Calculated properties

At the PBE0-D3(BJ)//ωB97X-D3(BJ) level, the gas-phase ligand exchange RhCl3 + AlH3 → RhHCl2 + AlH2Cl (remark: not checked against measurements; a ground state's spin is unsure) shows a reaction enthalpy ΔHr (298 K) of -188.4 kJ mol⁻¹.
At the RPBE//PBE0-D3(BJ) level, the gas-phase reaction Ni(EtCp)2 → Ni(EtCp) + EtCp (remark: not checked against measurements) shows a heat of reaction, ΔH, at 298 K of 282.4 kJ mol⁻¹.
According to ωB97M-V//ωB97X-D3(BJ), the bimolecular gas-phase abstraction step CH3 + SnCl4 → CH3Cl + SnCl3 has a reaction enthalpy ΔHr (298 K) of -8.1 kJ mol⁻¹, a Gibbs free energy of the products relative to the reactants at 100 °C and 1 bar of -16.8 kJ mol⁻¹, a Gibbs free energy of the products relative to the reactants at 200 °C and 1 bar of -18.7 kJ mol⁻¹, a Gibbs free energy of the products relative to the reactants at 300 °C and 1 bar of -20.4 kJ mol⁻¹ and a Gibbs free energy of the products relative to the reactants at 400 °C and 1 bar of -21.9 kJ mol⁻¹.
According to ωB97M-V//PBE0-D3(BJ), the gas-phase reaction Mo(NtBu)2(NMe2)2 → Mo(NtBu)2H(NMe2) + MeN=CH2 (remark: not checked against measurements) has a ΔrH(298 K) of 141.8 kJ mol⁻¹, a Gibbs free energy of reaction at 298 K and 1 bar of 90 kJ mol⁻¹, a Gibbs free energy of reaction at 500 K and 1 bar of 52 kJ mol⁻¹ and a Gibbs free energy of reaction at 700 K and 1 bar of 15 kJ mol⁻¹.